Computed values

LDA gives a (110) slab of CsCl-type rubidium bromide (space group Pm-3m) (17.3 Å thin film) a γ_surf of 0.2 J m⁻².
LDA gives a (11-20) slab of trigonal BaGa4Sn (space group P3m1) (7.1 Å thin film) (remark: doubtful: it includes the strain energy of another functional's geometry) a γ_surf of 0.6 J m⁻².
MACE-MPA-0 (machine-learned potential) gives a (001) slab of orthorhombic ZnSn2O5 (space group Cmcm) (5.2 Å thin film) a γ_surf of 1.6 J m⁻².
CHGNet 0.3.0 (machine-learned potential) predicts that a (100) slab of beta-tin-type indium(III) antimonide (5.8 Å thin film) has a γ_surf of 0.1 J m⁻².